DFT results

PBE predicts that Ti2Si3C5 (space group P3m1) (+2.4% uniaxial strain along [1-100], other dimensions held) has a me* of 0.83 m₀.

PBEsol gives rock-salt SrSe (space group Fm-3m) a me* of 0.37 m₀.

PBEsol predicts that zinc(II) sulfate (space group I4̄, #82) has a me* of 0.59 m₀.

LDA predicts that 3C-germanium carbide (+3% biaxial strain in the (001) plane) has a me* of 0.34 m₀.

PBE gives BaSrZrPbO6 (space group Pmmm) (on the lattice of BaSrZrTiO6) a me* of 0.32 m₀.

rSCAN gives Al₄S₂SeTe (space group Pm, #6) a me* of 0.50 m₀.

r2SCAN predicts that Al2PAs (space group R3m) has a me* of 0.32 m₀.

GFN1-xTB (tight binding) predicts that GeN₄Si₂ (space group Cc, #9) (+1% uniaxial strain along [010], other dimensions held) has a me* of 0.67 m₀.

LDA+U gives N₂OTi₂ (space group Cmc2₁, #36) (remark: doubtful: the k-points may have missed a band edge, or a crossing of bands) a me* of 0.88 m₀.

mBJ gives magnesium titanium trioxide (space group Pm3̄m, #221) (remark: doubtful) a me* of 0.75 m₀.

PBE predicts that CrNaSe₂ (space group C2/m, #12) (remark: not the ground state; doubtful) has a me* of 0.51 m₀.

PBE+D4 predicts that AgBiCl4 (space group C2/m) has a me* of 0.76 m₀.

PBEsol predicts that Sc2Al3BN6 (space group P3m1) (on the lattice of Ga2Al3BN6) has a me* of 0.64 m₀.

PBEsol predicts that ILiO₄ (space group I4₁/a, #88) has a me* of 0.44 m₀.

PBE gives MgIr2O4 (space group Fd-3m) (+3% biaxial strain in the (001) plane) (remark: doubtful) a me* of 0.54 m₀.

PBE predicts that lead zirconate titanate 50/50 (space group P4mm, #99) has a me* of 0.92 m₀.

rev-vdW-DF2 predicts that rock-salt CaSe (space group Fm-3m) has a me* of 0.38 m₀.

LAK predicts that hafnium(IV) oxide (space group Pca2₁, #29) has a me* of 2.07 m₀.

PBEsol gives lutetium chromite (space group R3̄c, #167) a me* of 1.10 m₀.

r2SCAN+rVV10 predicts that MoS₈W₃ (space group Imm2, #44) (-2% biaxial strain in the (010) plane) (remark: doubtful) has a me* of 0.52 m₀.

PBE+D3(BJ) gives Al₃As₂InP₂ (space group Pm, #6) (+1.6% biaxial strain in the (001) plane) a me* of 0.33 m₀.

PBE+D3 gives Cs2BaPbCl6 (space group P4/mmm) a me* of 0.36 m₀.

PBE predicts that ScIn2GaO6 (space group R3) has a me* of 0.28 m₀.

BLYP predicts that MgZnO2 (space group Cm) (+4.5% uniaxial strain along [010]) has a me* of 0.27 m₀.

r2SCAN predicts that HfO₆Sn₂Ti (space group Fm3̄m, #225) has a me* of 0.26 m₀.

PBE+D3(BJ) gives LiBe2BO3F2 (space group R32) a me* of 0.64 m₀.

PBEsol predicts that α-dirhodium trioxide (+1% biaxial strain in the (10-10) plane) has a me* of 2.67 m₀.

PBEsol gives a two-dimensional crystal of Ga₃H₂N₃ a me* of 0.47 m₀.

PBE predicts that Mg2GeO4 (space group P-3m1) has a me* of 0.37 m₀.

r2SCAN predicts that cubic PbZrO3 (space group Pm-3m) has a me* of 0.29 m₀.

LDA predicts that cubic perovskite caesium lead bromide (+0.75% biaxial strain in the (001) plane) has a me* of 0.17 m₀.

WC predicts that BrCl₃K₄ (space group R3̄m, #166) has a me* of 0.42 m₀.